{"compound": "amorphous SiO₂ slab terminated with OH at an areal density of 4.1 nm⁻²", "system": "etch step (*O)2SiF2 + PF3(g) → (*O)SiF3 + *OPF2 (PF3 breaking the Si-O back bond; once the site has reacted with 1 HF), at the silicon atom that originally has 1.57 and 1.58 Å Si-F bonds and 1.60 and 1.61 Å Si-O bonds, losing the 1.61 Å bond, 1.45 nm² per cell", "method": "transition-state theory on r²SCAN+rVV10", "remark": "this method missed its lab check on barriers; one patch of a glass that a learned potential made; one site of one small amorphous model; the surface is metastable, as it has a lower form", "log10 of the rate of crossing the barrier in s⁻¹ (from the gas at 1 Torr, per free site, 25 °C)": -23.8, "log10 of the rate of crossing the barrier in s⁻¹ (from the gas at 1 Torr, per free site, 250 °C)": -13.3, "log10 of the rate of crossing the barrier in s⁻¹ (from the gas at 1 Torr, per free site, 600 °C)": -7.5, "log10 of the rate constant of crossing the barrier in s⁻¹ (from the adsorbed state, 25 °C)": -21.7, "log10 of the rate constant of crossing the barrier in s⁻¹ (from the adsorbed state, 250 °C)": -7.6, "log10 of the rate constant of crossing the barrier in s⁻¹ (from the adsorbed state, 600 °C)": -0.1}